Calculated properties

HfZr2N2 (Immm, #71) was studied in HSE06, where its average DOS within approximately ±0.2 eV of the Fermi level equals 0.317 states/eV per atom, its polycrystalline shear modulus in the Voigt-Reuss-Hill approximation equals 124.0 GPa, its E_Hill equals 309.7 GPa, its isotropic Poisson ratio (VRH) equals 0.249, its longitudinal wave velocity of the polycrystalline aggregate equals 6.407 km s⁻¹ and its polycrystalline shear wave velocity equals 3.705 km s⁻¹.
Within vdW-DF-cx, TiFe4Ir (F-43m, #216) (-2.4% uniaxial strain along [001]) is found to have an average DOS within approximately ±0.2 eV of the Fermi level of 1.194 states/eV per atom, a spin polarization near E_F of -7.22 % and a largest on-site spin moment of 1.629 μ_B.
Fe4Pt3Pd2 (C2/m, #12) was studied in BEEF-vdW, where its average DOS within approximately ±0.2 eV of the Fermi level equals 0.752 states/eV per atom, its spin polarization near E_F equals -58.82 % and its largest on-site spin moment equals 2.961 μ_B.
Within r²SCAN+rVV10, Co2CuAl4 (I4/mmm, #139) is found to have an average DOS within approximately ±0.2 eV of the Fermi level of 0.608 states/eV per atom.
Ti2TaIr (Ama2, #40) was studied in r2SCAN, where its average DOS within approximately ±0.2 eV of the Fermi level equals 0.928 states/eV per atom.
Nb3Ni2 (P6_3/mmc, #194) (on the lattice of Nb3Pt2) was studied in HSE06, where its average DOS within approximately ±0.2 eV of the Fermi level equals 0.843 states/eV per atom.
Within r²SCAN-L, TaVSi2As2 (P4mm, #99) (+3.6% biaxial strain in the (110) plane) is found to have an average DOS within approximately ±0.2 eV of the Fermi level of 0.276 states/eV per atom.
InGaSSe2 (P3m1, #156) (on the lattice of InSbSSe2) was studied in rev-vdW-DF2, where its average DOS within approximately ±0.2 eV of the Fermi level equals 0.329 states/eV per atom.
Within PBEsol+SOC, PtPd3Fe4 (I4/mmm, #139) is found to have an average DOS within approximately ±0.2 eV of the Fermi level of 0.629 states/eV per atom, a largest on-site spin moment of 2.863 μ_B and a magnitude of the largest atomic orbital magnetic moment of 0.075 μ_B.
Within PBEsol, YO2 (Fm-3m, #225) is found to have an average DOS within approximately ±0.2 eV of the Fermi level of 1.462 states/eV per atom, an average band velocity magnitude at E_F of 2.219 10⁵ m/s and an energy per atom referenced to the C2/m structure of 310.2 meV/atom.
MoSi2-type Cr2Al (at 4 GPa) was studied in GW (G0W0@PBEsol), where its average DOS within approximately ±0.2 eV of the Fermi level equals 0.830 states/eV per atom and its average band velocity magnitude at E_F equals 2.734 10⁵ m/s.
Ta4Nb3W (P4/mmm, #123) was studied in r2SCAN, where its average DOS within approximately ±0.2 eV of the Fermi level equals 1.221 states/eV per atom.